amorphous-phase InGaZnO4, Zn atom (bonded to 4 O; 3.34 Å from the defect) at an O vacancy holding one H (charge +1; as H on metal; the missing O was bonded to 3 In and 1 Zn; nearest metals Zn at 1.8 Å, In at 2.2 Å, In at 2.3 Å, In at 2.5 Å and Zn at 3.0 Å) by LAK on r2SCAN geometries (remark: such values missed their lab check; a learned potential made the glass) → QCC C_Q for Zn-67 -13.8 MHz